Within OFR2, ordered Sr0.5Ca0.5Pt2Sb2 [P4mm, #99] (ε_biax = +4.5% in the (001) plane) is found to have an average in-plane stress (tensile positive) of 3.253 GPa.